First-principles data

compound; symmetry; system; method; remark; result
sphalerite-type AlN with Ca and Sn occupying 12.5% and 12.5% of the cation sublattice, respectively; -; stress-free, one quasi-random Al36Ca6Sn6N48 cell; r2SCAN+rVV10; -; "effective CN of Al 3.9; average length of bonds to Al 1.907 Å; effective CN of Sn 4.0; average length of bonds to Sn 2.059 Å; effective CN of Ca 4.0; average length of bonds to Ca 2.250 Å"
cubic diamond (carbon); -; substitutional Sc, net spin 0 μB at charge +1 and 1 μB at charge 0; DD-r2SCAN; "the spin is unsure; may be a broken-symmetry spin state"; "(+1/0) defect level above the top of the valence band 0.98 eV; (+1/0) defect level below the bottom of the conduction band 4.61 eV"
HfN; Fm-3m; free-standing 0.65 nm thick (111) film, 5 atomic layers, both faces Hf-terminated; r2SCAN; magnetic here, unlike the bulk, perhaps spuriously; Fermi-level DOS per atom 0.521 states/(eV atom)
the reaction Ta(NH)Cl4* → TaCl4* + NH* on N-terminated ε-TaN(10-11); -; -; harmonic transition-state theory on r2SCAN+rVV10//rev-vdW-DF2; "the same calculation in rev-vdW-DF2 missed its lab check on barriers; a bond is so stretched that an adsorbate may be little more than its pieces; the saddle has no imaginary mode on a rigid slab; the barrier may be too low, as DFT didn't follow the whole path"; "log₁₀ of the forward rate constant k_f (s⁻¹) at 200 °C 2.3; log₁₀ of the forward rate constant k_f (s⁻¹) at 300 °C 4.1; log₁₀ of the forward rate constant k_f (s⁻¹) at 400 °C 5.3"
hydroxylated monoclinic ZrO2(001), with 7.5 bridging OH per nm²; -; "C atom (in C8H24N4Ta; bonded to 3 H and N; one of 8 alike) of the adsorbed product of the step O-H* + Ta(NMe2)5 → O-Ta(NMe2)4* + HNMe2, coverage 0.93 per nm²"; r2SCAN ΔSCF on r2SCAN+rVV10 geometries; "its lab check passed, but had no case like this; the product may have lower forms"; C 1s core ionization energy (relative to the vacuum level of the surface with no adsorbate, calibrated using one experimental peak) 290.30 eV
gas-phase abstraction by atomic F from Ni(tmeda)Cl2, giving Ni(CH3N(CH3)CH2CHN(CH3)CH3)Cl2 and HF; -; tmeda: tetramethylethylenediamine; transition-state theory with Eckart tunneling on PW6B95-D3(BJ)//ωB97X-D3(BJ); "not checked against measurements; in ωB97M-V at 300 °C it's limited by collisions, so only an upper bound; spin-contaminated; part of the path wasn't followed, so the barrier may be higher; overstated, as the saddle lies below the reactants"; "log10 k_HPL at 100 °C (k in cm³/molecule/s) -9.3; log10 k_HPL at 200 °C (k in cm³/molecule/s) -9.2; log10 k_HPL at 300 °C (k in cm³/molecule/s) -9.2; log10 k_HPL at 400 °C (k in cm³/molecule/s) -9.2"
4H-silicon carbide; No. 186; Al-Al pair (Al(Si)–Al(Si)), 4H polytype, charge -1, spin 1/2, on the hexagonal site of Si and the hexagonal site of Si, about Cs symmetry, nucleus: Si with 4 C at 1.83 to 1.90 Å, 1.83 Å from the atom with the most spin, mean of 2 alike; HSE06; the isotropic part lacks core polarization; "smallest-magnitude principal value of the ²⁹Si hyperfine tensor 19.2 MHz; ²⁹Si hyperfine parameter A_2 (principal values ordered by magnitude) 19.8 MHz; ²⁹Si principal hyperfine coupling constant of largest magnitude 19.9 MHz"
bare β-Ga2O3(010); -; ordered monolayer of the amine C18H39N (R-NH2 → RNH2*, R = octadecyl), 1.46 molecules per nm², 1 per cell; BEEF-vdW on rev-vdW-DF2 geometries; "this kind of calculation missed its lab check; such changes were mostly too negative"; ΔWF upon coating (vacuum-level offset, band bending not included) -1.01 eV
gaseous SeMe(SH); -; name: methyl(sulfanyl)selenium; G0W0@ωB97X-D3(BJ)//ωB97X-D3(BJ); not checked against measurements; "E_B of occupied level 8 (numbered from the HOMO, degenerate levels grouped) 22.9 eV; E_B of occupied level 9 (numbered from the HOMO, degenerate levels grouped) 24.6 eV"
V_O + N near the interface of a-Al2O3 on a-In3GaZn2O8; -; 2.6 Å into the amorphous In3GaZn2O8 from interface 1; HSE06; "one site in one model; the defect moves or rebonds away from this site"; "total spin magnetisation in charge state +5 0.00 μB; N–O bond length, the shortest bond of the N atom, in charge state +5 1.228 Å; intrinsic atomic orbital charge, N atom, q = +5 0.36 e"
amorphous Ga-Zn oxide (Ga:Zn = 5:1); -; "Ga atom (bonded to 5 O; to 4 O without the defect; 3.67 Å from the defect) at an O vacancy (charge 0; the missing O was bonded to 3 Ga; nearest metals Ga at 1.4 Å, Ga at 1.6 Å, Ga at 2.6 Å, Ga at 3.3 Å and Ga at 3.3 Å)"; r2SCAN; "not checked against measurements; a learned potential made the glass; includes a lasting rearrangement of the glass; with the core hole its sign may differ"; "initial-state gallium 1s core-electron binding energy minus its mean value in the film without defects 0.13 eV; initial-state gallium 1s core-electron binding energy minus that of the same atom without the defect -0.22 eV"
Ruddlesden-Popper Ba4Ti3O10; -; (001) film at -2% biaxial strain, space group Fmm2, the ideal Ruddlesden-Popper cell's axes a ≤ b; PBEsol; "the same calculation in r2SCAN+rVV10 missed its lab check; functionals disagree on whether it's polar; the soft mode is very sensitive to the pseudopotentials; the cell is polar, so this may be a frozen ferroelectric's response; r2SCAN+rVV10 missed a lab check of how strain shifts anatase's soft mode"; "frequency of the soft mode polarized along a 58 cm⁻¹; frequency of the soft mode polarized along b 58 cm⁻¹; polar soft-mode frequency ω_SM along c 109 cm⁻¹; fractional soft-mode contribution to ε_ion along a 0.38; proportion of the ionic dielectric response along b arising from the soft phonon 0.38; fraction of the c-axis ionic permittivity due to the soft mode 0.19"